DFT results

With GGA-PBEsol, we obtain for an ultrathin sheet of GeBiSbTe4 (uniaxially strained by +1.5% along a shortest lattice vector) (remark: doubtful: the gap is so narrow that the bands may be inverted) a directionally averaged hole effective mass (harmonic mean) of 0.432 m_e.